Calculated properties

Formula & Space group & System & Method & Remark & Surface formation energy [J m⁻²] \\
\hline
(001) NiBi2 surface & Pa-3 & thickness t = 9.7 Å & HSE06 hybrid DFT & doubtful: it includes the strain energy of another functional's geometry & 0.33 \\
(100) In3AsSSe2 surface & Pmn21 & thickness t = 8.2 Å & SevenNet-l3i5 (machine-learned potential) & - & 0.27 \\
(100) LaAu2GaSn surface & P4/nmm & thickness t = 4.5 Å & DFT (PBEsol) & - & 1.01 \\
(111) PdZn3 surface & Pm-3m & thickness t = 4.4 Å & WC & doubtful: it includes the strain energy of another functional's geometry & 1.07 \\
(001) Na4UO5 surface & I4/m & thickness t = 4.6 Å & DFT (PBEsol) & - & 0.53 \\
(001) silver nitrate surface & P21212 & thickness t = 15.3 Å & PET-OMAD-S (machine-learned potential) & - & 0.20 \\
(001) YIrGa surface & Pnma & thickness t = 15.4 Å & SCAN+rVV10 & doubtful: it includes the strain energy of another functional's geometry & 1.83 \\
(100) Pt4Cu5 surface & I4/mmm & thickness t = 7.9 Å & r2SCAN meta-GGA & - & 2.01 \\
PdNiIn2Bi & P3m1 & (11-20) surface, 6.7 Å film & DFT (PBEsol) & - & 0.79 \\
(010) BaInTaO5 surface & C2/c & thickness t = 9.7 Å & MACE-MPA-0+D3(BJ) (machine-learned potential) & - & 1.91 \\
Ti3TaCoAl5 & P4mm & (110) surface, 7.9 Å film & DFT (PBEsol) & - & 2.02 \\
TiTaSb & I4/mmm & (100) surface, 6.0 Å film & r2SCAN meta-GGA & - & 1.78 \\